Calculated properties

LiMoTa2 (space group P4/mmm); PBEsol; K_0: 150 GPa